DFT results

[PBE] LuZrAu4 (C2/m): average nearest-neighbor distance around Au (CN = 10) = 2.971 Å